TiFe4Au in F-43m, neutral Ti-on-Au antisite, 24-atom cell by TASK (remark: doubtful) -> density of states within about 0.4 eV of the Fermi level 0.632 states/eV per atom, spin polarisation near the Fermi level -56.28 %, net spin moment of the cell 31.99 μB, largest spin moment on one atom 2.574 μB
cubic Sr3ZnN in Pm-3m, no. 221, neutral V_Zn defect, 35-atom cell by HISS -> density of states within about 0.4 eV of the Fermi level 0.551 states/eV per atom